tetragonal AgCuAl₂Te₄ (I-42m, #121), holes; r²SCAN+SOC (remark: The undoped crystal's own electrons and holes change the coefficient by 10 μV/K or more up to 10¹⁸ per cm³ at 900 K, and the second set's often at heavier doping and lower temperature too. Those values hang on the gap, and on giving electrons and holes the same relaxation time. r2SCAN usually makes a gap too narrow. HSE06 gives these bands a gap of 1.30 eV); Seebeck coefficient S at T = 900 K and doping concentration 1e+18 cm⁻³: 568 μV K⁻¹; Seebeck coefficient S at T = 900 K and doping concentration 1e+19 cm⁻³: 443 μV K⁻¹; Seebeck coefficient S at T = 900 K and doping concentration 1e+20 cm⁻³: 261 μV K⁻¹; Seebeck coefficient S at T = 900 K and doping concentration 1e+21 cm⁻³: 123 μV K⁻¹
monoclinic Cu₂ZnSiSe₂S₂ (C2, #5), conduction-band electrons; r²SCAN+SOC; Seebeck coefficient S at T = 900 K and doping concentration 1e+18 cm⁻³: -456 μV K⁻¹; Seebeck coefficient S at T = 900 K and doping concentration 1e+19 cm⁻³: -268 μV K⁻¹; Seebeck coefficient S at T = 900 K and doping concentration 1e+20 cm⁻³: -146 μV K⁻¹